First-principles data

compound  space group  system  theory  remark  result
wurtzite AlN with Zn on 16.7% of the cation sites and Si on 16.7% of the cation sites  -  stress-free, one quasi-random Al32Zn8Si8N48 cell  LDA  not checked against measurements  a-axis lattice parameter 3.079 Å; lattice constant c 4.968 Å
LaPd2Ge2  I4/mmm  crystal structure from r2SCAN  r²SCAN  -  vF (Fermi-surface average) 6.71 ×10⁵ m/s